Calculated properties

trigonal Bi2Mg8Te5 (No. 156), element: Te | r2SCAN, initial state alone | mean Te 3d5/2 core-electron binding energy (CEBE) neglecting final-state effects 571.35 eV | largest initial-state Te 3d5/2 core-level shift between any two sites 0.09 eV
CsPd3Rh3Te12 (P-31m), (0001) surface, slab: large | r2SCAN | OH adsorption energy (r2SCAN) 0.52 eV | OOH adsorption energy (r2SCAN) 3.64 eV | adsorption energy of OH relative to that of OOH at the r²SCAN level -3.12 eV
trigonal La3SmNi4 (No. 156) | r2SCAN | volume per atom 25.5 A^3/atom
(11-22)-oriented hexagonal IrPt3Si2 surface (No. 189) | r2SCAN | γ_surf 1.47 J/m^2
Gd2MgGeO6 (P21/c) | HSE06 | calculated E_gap 6.60 eV
(0001)-oriented trigonal NiTcAsO7 surface (No. 147) | r2SCAN+U+rVV10 | ionisation potential from a semi-local functional 9.00 eV | CBM depth below vacuum (semi-local functional) 5.75 eV
tetragonal Tl2CdGeS4 (No. 121) | r2SCAN | net magnetization 0.00 μ_B/atom
triclinic Ag3AuIn2(SO4)6 (No. 2) | r2SCANh | enthalpy of formation -1.27 eV/atom
trigonal Ca4Bi9CdSbO30 (No. 143) | r2SCAN+rVV10 | ρ_calc 7.13 g/cm^3 | E_compound − E_competing phases 48 meV per atom | cohesive energy per atom 4.19 eV/atom
monoclinic Y2NiHfO6 (No. 14) | r2SCAN+U | volume per atom 12.0 A^3/atom
hexagonal YZr3N4 (No. 194) | r2SCAN | net magnetization 0.00 μ_B/atom
(101)-oriented defect chalcopyrite CdGa2S4 surface (No. 82) | r2SCAN+rVV10 | γ_surf 0.68 J/m^2
(111)-oriented cubic Li2NiGe surface (No. 216) | r2SCAN | Ead (intact H2, r2SCAN) -0.05 eV
rhombohedral TlAcTe2 (No. 166) | r2SCAN+rVV10 | net magnetization 0.00 μ_B/atom
monoclinic Sr6Hf4Ti5O24 (No. 8) | r2SCAN | enthalpy of formation -3.53 eV/atom
tetragonal BeB12H12 (No. 84) | r2SCAN | calculated E_gap 5.23 eV